r2SCAN+rVV10 predicts that LiAgIn2I4 (P2/m) has a mean Bader basin volume (Li) of 4.4 Å³, a mean Bader basin volume (Ag) of 21.3 Å³, a mean Bader basin volume (In) of 31.3 Å³ and a mean Bader basin volume (I) of 44.9 Å³.
DFT-r2SCAN predicts that Yb₂Ni₇ (R-3m) has a mean Bader basin volume (Yb) of 14.4 Å³ and a mean Bader basin volume (Ni) of 13.4 Å³.
r2SCAN+rVV10 predicts that BaSrIrSi (R3m) has a mean Bader basin volume (Ba) of 38.8 Å³, a mean Bader basin volume (Sr) of 41.3 Å³, a mean Bader basin volume (Ir) of 32.3 Å³ and a mean Bader basin volume (Si) of 18.8 Å³.
r2SCAN+rVV10 gives Nb6SI9 (P-1) a mean Bader basin volume (Nb) of 15.7 Å³, a mean Bader basin volume (S) of 19.1 Å³ and a mean Bader basin volume (I) of 43.4 Å³.
DFT-r2SCAN gives defect-spinel Al₂S₃ a mean Bader basin volume (Al) of 4.8 Å³ and a mean Bader basin volume (S) of 27.8 Å³.
DFT-r2SCAN gives V₃FePt₁₂ (P4/mmm) a mean Bader basin volume (V) of 9.2 Å³, a mean Bader basin volume (Fe) of 9.6 Å³ and a mean Bader basin volume (Pt) of 16.6 Å³.
DFT-r2SCAN predicts that Cs4Ca3H10 (I4/mmm) has a mean Bader basin volume (Cs) of 38.4 Å³, a mean Bader basin volume (Ca) of 14.6 Å³ and a mean Bader basin volume (H) of 16.0 Å³.
r2SCAN+U gives FeP₂O₇ (P2₁) a mean Bader basin volume (Fe) of 7.4 Å³, a mean Bader basin volume (P) of 2.8 Å³ and a mean Bader basin volume (O) of 16.4 Å³.